DFT results

Crystal; Symmetry; Method; ΔEf [eV atom⁻¹]
Ac3 Ca1; No. 194; DFT-PBEsol; 0.04
Ca5 Cu1 O6; No. 12; r2SCAN+U; -2.81
costibite (cobalt sulfoantimonide); -; r2SCAN+rVV10; -0.39
ordered Zr0.9375Ti0.0625O2; No. 1; r2SCAN0; -3.78